Simulation summary

formula, system, theory, result
reactant complex of the gas-phase ligand exchange TaH3Cp2 + Zn(C2H5)2 → TaH2(C2H5)Cp2 + ZnH(C2H5), 2S+1 = 1, ωB97X-D3(BJ), length of the Ta–H bond that is cleaved in the reaction 1.79 angstrom; Ta-H Mayer bond order (bond broken by the reaction) 0.74; length of the Zn–C bond that is cleaved in the reaction 2.01 angstrom; Zn-C Mayer bond order (bond broken by the reaction) 0.94; distance between the Ta and C atoms that become bonded in the reaction 4.22 angstrom; Mayer bond order (MBO) of the Ta–C bond created during the reaction 0.00
the gas-phase ligand exchange TaH2Cl3 + AlH3 → TaH3Cl2 + AlH2Cl, -, ωB97X-D3(BJ), length of the newly formed Ta–H bond in the first product 1.73 angstrom; Mayer bond order (MBO) of the newly formed Ta–H bond in the first product 0.95; Hirshfeld charge q(Ta) in the first product 0.52 e; length of the new aluminum–chlorine bond in the second reaction product 2.10 angstrom; MBO(Al–Cl) for the new bond in the second product 1.18; Hirshfeld charge at the Al center of the second product 0.52 e